DFT results

YAl3N4 (Pmmm) / DFT (r2SCAN) / E_form: -1.33 eV atom⁻¹
RbLuOS (R3m, No. 160) / MACE-MPA-0 (machine-learned potential) / E_form: -2.27 eV atom⁻¹